Computed values

| Crystal | Space group | Functional | DOS within ~0.4 eV of E_F [states/eV per atom] |
|---|---|---|---|
| Zr₃N₂ | R-3c, no. 167 | DFT-PBEsol | 0.455 |